monoclinic Ag2BaCa2 (#11) by r²SCAN -> free-carrier plasma energy without interband screening 2.85 eV, smallest eigenvalue of the unscreened plasma frequency tensor 2.25 eV, first (lowest) plasmon energy 4.73 eV, width Δ(ħω) of the transparency band above the plasmon 0.00 eV, plasmonic FOM (−Re ε/Im ε) at 633 nm 1.0, solar-weighted absorptance of an optically thick sample 37 %
tetragonal Co4FeNi4 (#139) by r²SCAN -> formation energy from the elements -0.02 eV atom⁻¹
Heusler Ru2SnTi (#225) by r²SCAN -> average electron effective mass 1.00 m_0
trigonal Ba3MnO8Ti2 (#164) by r2SCAN+U -> oxygen 2p occupation number per atom 5.1, normalized first moment of the occupied O 2p projected density of states about the VBM -2.65 eV
rhombohedral Ba3NaNpO6 (#167) by r²SCAN -> on-site magnetic moment m_Np 1.83 Bohr magnetons, on-site magnetic moment m_O -0.04 Bohr magnetons
monoclinic Ca4Ir2Zn3 (#12) by r²SCAN -> ε_2^inter(0.5 eV) 55, ε_2^inter(0.75 eV) 45, ε_2^inter(1 eV) 32, ε_2^inter(1.25 eV) 21, ε_2^inter(1.5 eV) 19, ε_2^inter(2 eV) 12
monoclinic CrF6H2K (#15) by HSE06 -> theoretical minimum vertical gap between the valence and conduction bands 5.38 eV
orthorhombic Al2CaPd (#63) by r²SCAN -> energy width ΔE of the hyperbolic window 0.00 eV, average interband ε₂ between 800 and 2500 nm 30
monoclinic Cl6CsTa (#15) by HSE06 -> theoretical bandgap energy 4.03 eV
orthorhombic Ag8Ba3Zn3 (#71) by r²SCAN -> nearest-neighbour bond length d(Ag–Zn) 2.65 angstrom, nearest-neighbour bond length d(Ba–Ag) 3.32 angstrom
rhombohedral F6FrSb (#148) by r²SCAN -> mean atoms-in-molecules (AIM) charge on Fr 0.98 e, mean atoms-in-molecules (AIM) charge on Sb 3.40 e, mean atoms-in-molecules (AIM) charge on F -0.73 e
Cs3KCu2As2 (Pm) by r2SCAN+rVV10 -> m_e* (DOS) 0.43 m_0, CB effective density of states at room temperature 7e+18 per cm³, energy offset of the second conduction band from the first 0.57 eV, effective mass of a hole (m*_h) 1.7 m_0, hole DOS mass m_dh 1.7 m_0, effective valence band density of states (300 K) 5.7e+19 per cm³